DFT results

| crystal | case | method | minimum O-Zr distance between adsorbate O and surface Zr [Å] | largest Δd(O-O) on adsorption [Å] |
|---|---|---|---|---|
| O3 on hydroxylated m-ZrO2(-111) (2.3 terminal OH, 2.3 bridging OH, 2.3 H2O per nm²) | molecularly adsorbed at 0.75 per nm² | r²SCAN+rVV10 | 2.39 | 0.043 |